First-principles data

DD-PBE0 on HSE06 geometries gives La at the Zr position in monoclinic ZrO₂ (charge +2, spin 3/2, about C1 symmetry, nucleus: Zr with 7 O at 2.03 to 2.33 Å, 9.43 Å from the atom with the most spin) (remark: a lower, rearranged state exists; the isotropic part is numerically unsure by about 3 MHz; the isotropic part lacks core polarization) an isotropic ⁹¹Zr hyperfine coupling a of -2.74 MHz.